First-principles data

We ran PBEsol on SnGe2O6 (No. 46) (remark: without LO-TO splitting) and found that its highest optical phonon frequency at Γ is 918 cm-1.

We ran PBEsol on CsRbS2 (No. 44) (remark: without LO-TO splitting) and found that its highest optical phonon frequency at Γ is 481 cm-1.

We ran PBEsol on Ba2Cu3O5 (No. 65) (remark: without LO-TO splitting) and found that its highest optical phonon frequency at Γ is 567 cm-1.

When Ta3Mo2 (I4/mmm) is calculated with HSE06 (remark: without LO-TO splitting), the highest optical phonon frequency at Γ is 236 cm-1.

When BeCd2ZnTe4 (No. 160) is calculated with r²SCAN (remark: without LO-TO splitting), the highest optical phonon frequency at Γ is 463 cm-1.

When Y3Si2 (No. 166) is calculated with HSE06+D3(BJ) (remark: without LO-TO splitting), the highest optical phonon frequency at Γ is 278 cm-1.

We ran vdW-DF2 on Sc2AgAl (P4/mmm) (remark: without LO-TO splitting) and found that its highest optical phonon frequency at Γ is 263 cm-1.

When NbRuMo (No. 156) is calculated with PBEsol (remark: without LO-TO splitting), the highest optical phonon frequency at Γ is 216 cm-1.

We ran HSE06 on MgYAlPb2 (No. 156) (remark: without LO-TO splitting) and found that its highest optical phonon frequency at Γ is 238 cm-1.

We ran PBEsol on Ti2Pt2GeSi (No. 160) (remark: without LO-TO splitting) and found that its highest optical phonon frequency at Γ is 326 cm-1.

We ran r²SCAN on K3NaMoWO8 (P3m1) (+0.5% uniaxial strain along [11-20]) (remark: without LO-TO splitting) and found that its highest optical phonon frequency at Γ is 958 cm-1.

We ran MACE-MPA-0 (machine-learned potential) on RbLiCd3O4 (No. 8) (remark: without LO-TO splitting) and found that its highest optical phonon frequency at Γ is 473 cm-1.

When Zn4SSe3 (No. 156) (at 3 GPa) is calculated with HSE06 (remark: without LO-TO splitting), the highest optical phonon frequency at Γ is 331 cm-1.

We ran r²SCAN on Co6Zn3Si2Ge (No. 65) (+2% biaxial strain in the (001) plane, other dimensions held) (remark: without LO-TO splitting) and found that its highest optical phonon frequency at Γ is 349 cm-1.

We ran PBEsol on RbNaAg2Se2 (No. 164) (remark: without LO-TO splitting) and found that its highest optical phonon frequency at Γ is 171 cm-1.

When BaMgAgBi (No. 216) is calculated with MACE-MPA-0 (machine-learned potential) (remark: without LO-TO splitting), the highest optical phonon frequency at Γ is 120 cm-1.